Computed values

Calculations on a Mg-for-In substitution in Hf2Nb2In (space group I4/mmm) (sublattice concentration 1/5) with PBEsol yield a substitutional energy of 0.66 eV.
Calculations on a P-for-O substitution (site 3 of 3) in MgSeO4 (space group Pnma) (sublattice concentration 1/32) with r²SCAN+D4 yield a substitutional energy of 5.25 eV.
Calculations on a S-for-Te substitution in A15 Nb3Te (sublattice concentration 1/16) with HSE06 yield a substitutional energy of 0.72 eV.
With r²SCAN, we obtain for a P-for-Se substitution (site 1 of 8) in a sheet of HfTa2TiSe8 (sublattice concentration 1/32) (remark: doubtful: the cells may differ in a second way, such as a distortion that only some of them made, so their differences needn't come from the stated change) a substitutional energy of 0.86 eV.